compound; space group; method; remark; alloy formation enthalpy from the P2/m parent compounds HfTiO and HfZrO [meV per atom]
monoclinic Ti₃ZrHf₄O₄; Cm, no. 8; vdW-DF-cx; doubtful: it includes the strain energy of another functional's geometry; 11.05